Computed values

Crystal & System & Functional & Remark & Shortest interfacial Br-Co bond, adsorbate Br to substrate Co [angstrom] \\
\hline
HBr(ads) on clean Co(0001) & non-dissociative adsorption, θ = 1.19 nm⁻² & rev-vdW-DF2 & at best metastable, as a reacted form is lower in r2SCAN+rVV10 & 2.62 \\